Calculated properties

| crystal | symmetry | case | method | remark | result |
|---|---|---|---|---|---|
| ZnWN2 | P6_3/mmc, #194 | - | r²SCAN with spin–orbit coupling | The undoped crystal's own electrons and holes change the coefficient by 10 μV/K or more up to 10¹⁸ per cm³ at 600 K and up to 10¹⁹ at 900 K, and the second set's often at heavier doping and lower temperature too. Those values, of which some even have their sign reversed, hang on the gap, and on giving electrons and holes the same relaxation time. r2SCAN usually makes a gap too narrow. HSE06 gives these bands a gap of 0.95 eV | undoped Seebeck coefficient with scattering by density of states (300 K) 411 μV/K; undoped Seebeck coefficient with scattering by density of states (600 K) 231 μV/K; undoped Seebeck coefficient with scattering by density of states (900 K) 173 μV/K |
| ScNbO4 | C2/m, #12 | holes | HSE06 with spin–orbit coupling | The holes are so heavy that they may hop rather than move in bands, which the calculation assumes | Seebeck coefficient at 600 K (doping 1e+18 per cm³) 861 μV/K; Seebeck coefficient at 600 K (doping 1e+19 per cm³) 662 μV/K; Seebeck coefficient at 600 K (doping 1e+20 per cm³) 464 μV/K; Seebeck coefficient at 600 K (doping 1e+21 per cm³) 263 μV/K |
| MgCdSe2 | R3m, #160 | CB electrons | HSE06 with spin–orbit coupling | - | highest power factor over relaxation time (300 K) 1.6 ×10¹⁰ W/(m K² s); highest power factor over relaxation time (600 K) 4.4 ×10¹⁰ W/(m K² s); highest power factor over relaxation time (900 K) 8.0 ×10¹⁰ W/(m K² s) |
| BaAgAlF6 | P312, #149 | CB electrons | r²SCAN with spin–orbit coupling | - | highest power factor over relaxation time (300 K) 3.3 ×10¹⁰ W/(m K² s); highest power factor over relaxation time (600 K) 9.1 ×10¹⁰ W/(m K² s); highest power factor over relaxation time (900 K) 16 ×10¹⁰ W/(m K² s) |
| arsenopyrite-type RuSbTe | P2_1/c, #14 | 300 K | DFT (r2SCAN) | - | frequency below which heat is carried in 100 nm grains (50%) 85 cm-1; frequency below which heat is carried in 100 nm grains (90%) 153 cm-1 |
| Mg6SeS5 | C2/m, #12 | - | hybrid DFT (HSE06) | - | electronic permittivity 5.11; refractive index 2.26; birefringence 0.000; reflectance below the gap 0.149; electronic polarisability 29.9 Å³ per formula unit |
| Ca5SeS4 | C2/m, #12 | - | DFT (r2SCAN) | - | rms displacement along one axis at 0 K (Ca) 0.050 Å; rms displacement along one axis at 0 K (Se) 0.042 Å; rms displacement along one axis at 0 K (S) 0.052 Å |
| TeO3 | R-3c | holes | r²SCAN with spin–orbit coupling | - | Seebeck coefficient at 600 K (doping 1e+18 per cm³) 824 μV/K; Seebeck coefficient at 600 K (doping 1e+19 per cm³) 626 μV/K; Seebeck coefficient at 600 K (doping 1e+20 per cm³) 428 μV/K; Seebeck coefficient at 600 K (doping 1e+21 per cm³) 230 μV/K |